Calculated properties

Q: What does r²SCAN+rVV10 on r²SCAN geometries give for the recoil ejection of Br from the surface of hydrogen-terminated silicon (100)-(2×1) with singly capped dimer atoms and 5.1 × 10¹⁴ cm⁻² of bromine in place of hydrogen (outermost Br atom with 1 Br-Si bond to the surface, recoil along the outward surface normal, 1.18 nm² cell, 0 K) (remark: the same calculation in r2SCAN missed its lab check on differences between elements' cohesive energies)?
A: The single-point removal energy of neutral Br with no geometry optimization is 3.73 eV.